We ran r2SCAN meta-GGA on rock-salt HfN [Fm$\bar{3}$m] and found that its work of adhesion to the (10$\bar{1}$0) face of GaN calculated with the r²SCAN meta-GGA is 1.99 J/m^2, its interface energy with GaN(10$\bar{1}$0) (r2SCAN) is 1.51 J/m^2 and its W$_{ad}$/W$_{coh}$ on GaN(10$\bar{1}$0) (r2SCAN) is 0.61.
We ran r2SCAN meta-GGA on TiN (partner: GaN(10-10), face: (1 1 1)) and found that its work of adhesion to the (10$\bar{1}$0) face of GaN calculated with the r²SCAN meta-GGA is 2.44 J/m^2.
When Zr$_{2}$Si [I4/mcm] (partner: GaN(10-10), face: (1 0 0)) is calculated with r2SCAN meta-GGA, the work of adhesion to the (10$\bar{1}$0) face of GaN calculated with the r²SCAN meta-GGA is 2.28 J/m^2.